Simulation summary

Crystal	Symmetry	Theory	Remark	ΔH$_{mix}$ relative to Ba$_{2}$NH (P$\bar{3}$m1) and Sr$_{2}$NH (P$\bar{3}$m1) [meV atom⁻¹]
BaSrNH	Cm, monoclinic	DFT (r2SCAN)	doubtful: it includes the strain energy of another functional's geometry	5.205
Ba$_{4}$Sr$_{2}$N$_{3}$H$_{3}$	C2/m, monoclinic	WC	doubtful: it includes the strain energy of another functional's geometry	4.135
Ba$_{2}$Sr$_{4}$N$_{3}$H$_{3}$	C2/m, monoclinic	WC	doubtful: it includes the strain energy of another functional's geometry	3.604